Simulation summary

According to r2SCAN, an O atom (bonded to 1 In and 3 Zn; 3.97 Å from the defect) at interstitial H (charge -1; as a hydroxyl; nearest metals Zn at 2.5 Å, In at 2.5 Å, Zn at 2.6 Å, In at 2.7 Å and Zn at 2.7 Å) in amorphous oxide of In and Zn in the atomic ratio 1:3 (remark: not checked against measurements; a learned potential made the glass; it may ionize in a larger cell; metals trap two of the electrons, and in HSE06 such forms are almost never as stable as charge +1; without the cell's charged background, about 0.2 eV higher per unit of positive charge; with the core hole its sign may differ) has an initial-state O 1s binding-energy shift (relative to its element's mean in the defect-free film) of 0.32 eV and an initial-state O 1s binding-energy shift (relative to the same atom without the defect) of 0.22 eV.
According to LAK on r2SCAN geometries, the nearest metal to an H on metal at an O vacancy holding two H (charge 0) in low-density a-InGaZnO4 (ρ = 5.24 g/cm³) (remark: such values missed their lab check; a learned potential made the glass; some sites include a lasting rearrangement of the glass) has a size of the quadrupole coupling C_Q of ⁷¹Ga (mean over 9 sites where that is Ga) of 17.1 MHz, a size of the quadrupole coupling C_Q of ⁷¹Ga (lowest of 9 sites where that is Ga) of 12.3 MHz, a size of the quadrupole coupling C_Q of ⁷¹Ga (highest of 9 sites where that is Ga) of 26.5 MHz and a scatter (1σ) of the size of the quadrupole coupling C_Q of ⁷¹Ga (over 9 sites where that is Ga) of 5.1 MHz.
According to r2SCAN+rVV10, Br-covered Si(111) at 10.4 Br atoms/nm², starting from the clean (2×2) reconstruction with adatoms and rest atoms (1.53 nm² cell) (remark: a rebuilt layer, which a real surface needn't reach; this method missed its lab check on level shifts) has a shift of the vacuum level from the unmodified surface (against the potential deep in the slab) of 0.78 eV.
According to G0W0@ωB97X-D3(BJ)//ωB97X-D3(BJ), gaseous VCl3(NiPr2) (name: trichloro(diisopropylamido)vanadium) (remark: not checked against measurements) has a binding energy of occupied level 19 (counted from the highest, with levels of like energy grouped) of 14.0 eV, a binding energy of occupied level 20 (counted from the highest, with levels of like energy grouped) of 14.3 eV, a binding energy of occupied level 21 (counted from the highest, with levels of like energy grouped) of 14.8 eV, a binding energy of occupied level 22 (counted from the highest, with levels of like energy grouped) of 15.1 eV, a binding energy of occupied level 23 (counted from the highest, with levels of like energy grouped) of 15.6 eV and a binding energy of occupied level 24 (counted from the highest, with levels of like energy grouped) of 15.6 eV.
According to r2SCAN ΔSCF on r2SCAN+rVV10 geometries, a surface O atom (bonded to 2 Hf, and to S of the adsorbate; accepting an H bond from O; 0.5 Å below the adsorbate-free surface's top heavy atom) beside reacted SF4 (split into F3S (on O) and F (on Hf)) on monoclinic HfO2(-111) hydroxylated to 2.3 bridged and 2.3 terminal OH groups/nm² (coverage 0.76 per nm²) (remark: its lab check passed, but had no case like this; other products may be lower) has a core-level O 1s binding energy (from the vacuum level of the adsorbate-free surface, calibrated to one measured line) of 536.23 eV, a core-level O 1s binding-energy shift (relative to the substrate's own line) of 1.03 eV, an initial-state part of the O 1s shift (relative to the substrate's own line) of 0.71 eV and a final-state (screening) part of the O 1s shift (relative to the substrate's own line) of 0.32 eV.
According to HISS + transition-state theory with a kT/h prefactor, an ordinary Ge-Ge bond near the interface between GeO2 and Ge(001) (model 2) (0.0 Å into the Ge from interface 1, total charge +1, reaction: Ge-H-Ge → Ge-Ge + H on a nearby anion) (remark: one path at one site in one model; the products have a lower arrangement; not checked against measurements) has a log10 of the zero-point-corrected reverse rate per second (at 125 °C) of -15.7 and a log10 of the zero-point-corrected reverse rate per second (at 400 °C) of -3.8.
At the BEEF-vdW on rev-vdW-DF2 geometries level, an ordered monolayer of the thiol C12H26S (R-SH → RS* + ½ H2, R = dodecyl) on (0001) face of bare rhenium (remark: this kind of calculation missed its lab check) shows a packing density with the lowest energy per molecule (out of 3.81, 4.36 and 5.08) of 3.81 molecules/nm².
At the G0W0@ωB97X-D3(BJ)//ωB97X-D3(BJ) level, gaseous ZnEt2(thf) (name: diethyl(tetrahydrofuran)zinc) (remark: not checked against measurements) shows a binding energy of occupied level 14 (counted from the highest, with levels of like energy grouped) of 15.0 eV, a binding energy of occupied level 15 (counted from the highest, with levels of like energy grouped) of 15.5 eV, a binding energy of occupied level 16 (counted from the highest, with levels of like energy grouped) of 15.5 eV, a binding energy of occupied level 17 (counted from the highest, with levels of like energy grouped) of 16.0 eV, a binding energy of occupied level 18 (counted from the highest, with levels of like energy grouped) of 17.1 eV and a binding energy of occupied level 19 (counted from the highest, with levels of like energy grouped) of 17.6 eV.
According to HSE06 ΔSCF on r2SCAN geometries, an O atom (neighbours Ga at 1.92 Å (which has 5 O), In at 2.06 Å (5 O), In at 2.19 Å (5 O); 2.34 Å from the defect) at interstitial H (charge -1; as H on metal; nearest metals Zn at 1.6 Å, In at 1.9 Å, Zn at 2.4 Å, Zn at 2.5 Å and Ga at 2.9 Å) in amorphous In-Ga-Zn oxide (In:Ga:Zn = 2:1:3) (remark: not checked against measurements; a learned potential made the glass; usually not the lowest form at this charge; without the cell's charged background, about 0.2 eV higher per unit of positive charge) has a core-level O 1s binding-energy shift (relative to its element's mean in the defect-free film) of -0.96 eV.
According to r2SCAN, an ordered alloy with In substituting for 1 of 16 Mo atoms in molybdenum (Mo) (Im-3m) (neutral Mo15In cell of symmetry Pm-3m, in tension along [100], other stresses relaxed) has a true tensile stress (at 12.5% tensile strain) of 23.7 GPa and a true tensile stress (at 15% tensile strain) of 23.1 GPa.
According to r2SCAN, zinc diffusing by the vacancy mechanism in titanium silicon carbide (Ti3SiC2) (P63/mmc) (on Si's site, paired with a vacancy of Si) (remark: not checked against measurements; activation energies built on it missed their lab check) has a migration barrier (within the (001) plane) of 0.81 eV and a top of the highest hop in which the guest moves (above the lowest guest-vacancy pair) of 0.81 eV.
According to r2SCAN-D4//ωB97X-D3(BJ), the reactant complex of the gas-phase protolysis WO(NH2)Cl3 + NH3 → WO(NH2)2Cl2 + HCl (singlet) (remark: not checked against measurements) has an enthalpy at 298 K relative to the separated reactants of -95.4 kJ/mol.